First-principles data

Crystal  Symmetry  Functional  Result
TlMnCrCl6  P312  r2SCAN+U+rVV10  local magnetic moment on Mn 4.49 μB; local magnetic moment on Cr 2.76 μB
CrMnBi2O6  P1  r2SCAN+U  local magnetic moment on Mn 3.36 μB; local magnetic moment on Cr 2.43 μB
C16H14CuO6  P21/c  r2SCAN+rVV10  local magnetic moment on Cu 0.70 μB
Fe8LaSr7O24  Pm-3m  r2SCAN+U  local magnetic moment on Fe 3.56 μB
Al6Co5Mn  Cmmm  r2SCAN  local magnetic moment on Mn 3.14 μB
HfZrPt  Fmmm  r2SCAN  local magnetic moment on Hf 0.12 μB; local magnetic moment on Zr -0.08 μB
PdFe4V  F-43m  r2SCAN  local magnetic moment on V -2.34 μB; local magnetic moment on Fe 2.73 μB; local magnetic moment on Pd 0.26 μB
Co2Ag3Cl8  C2/m  r2SCAN+U  local magnetic moment on Co 2.56 μB
FeIr3Al2  P4/mmm  r2SCAN  local magnetic moment on Fe 3.41 μB
LiMnFeF6  P321  r2SCAN+U  local magnetic moment on Mn 4.21 μB; local magnetic moment on Fe -4.06 μB
Ga2Sr5Sb  I4/mcm  r2SCAN  local magnetic moment on Ga 0.09 μB; local magnetic moment on Sb 0.05 μB
IrCo5Fe2  I4/mmm  r2SCAN  local magnetic moment on Fe 3.00 μB; local magnetic moment on Ir 0.85 μB